{"formula": "Mn3Fe3Te2O16", "sg": "P1, No. 1", "xc": "hybrid DFT (HSE06)", "computed band gap [eV]": 2.19}
{"formula": "Nd2ScCrO6", "sg": "P21/c, No. 14", "xc": "r²SCAN+U", "remark": "4f levels left out", "computed band gap [eV]": 3.37}
{"formula": "NaEu2Te3", "sg": "C2/c, No. 15", "xc": "r²SCAN+rVV10", "computed band gap [eV]": 0.00}
{"formula": "Gd2SnH2", "sg": "I4/mmm, No. 139", "xc": "DFT (r2SCAN)", "computed band gap [eV]": 0.00}
{"formula": "C14H17ClN2", "sg": "P-1, No. 2", "xc": "hybrid DFT (HSE06)", "computed band gap [eV]": 4.98}
{"formula": "La5Zn4", "sg": "C2/m", "xc": "DFT (r2SCAN)", "computed band gap [eV]": 0.00}
{"formula": "GdY3(PO4)4", "sg": "Cm, No. 8", "xc": "hybrid DFT (HSE06)", "computed band gap [eV]": 7.82}
{"formula": "Zr3Pt3Sb4", "sg": "I-43d, No. 220", "xc": "hybrid DFT (HSE06)", "computed band gap [eV]": 1.10}
{"formula": "Pt2ZnIn", "sg": "P4/mmm, No. 123", "xc": "DFT (r2SCAN)", "computed band gap [eV]": 0.00}
{"formula": "Ba2Rh3InSn4", "sg": "P-4m2, No. 115", "xc": "DFT (r2SCAN)", "computed band gap [eV]": 0.00}
{"formula": "Ba2RhSb", "sg": "Amm2", "xc": "r²SCAN+rVV10", "computed band gap [eV]": 0.00}
{"formula": "ZrVCl6", "sg": "P-31c, No. 163", "xc": "r²SCAN+U+rVV10", "computed band gap [eV]": 1.88}
{"formula": "RbCeAgSe3", "sg": "Cmcm, No. 63", "xc": "hybrid DFT (HSE06)", "computed band gap [eV]": 1.58}
{"formula": "TiFeSi", "sg": "P-62m", "xc": "DFT (r2SCAN)", "computed band gap [eV]": 0.00}
{"formula": "FeAu2CrS4", "sg": "P-3m1", "xc": "hybrid DFT (HSE06)", "computed band gap [eV]": 1.36}
{"formula": "Bi4Po2O9Br2", "sg": "P4mm, No. 99", "xc": "hybrid DFT (HSE06)", "computed band gap [eV]": 2.75}